At the HISS level, NiCu6 (R-3) shows an electronic density of states near the Fermi level (within about 0.2 eV) of 0.246 states/eV per atom.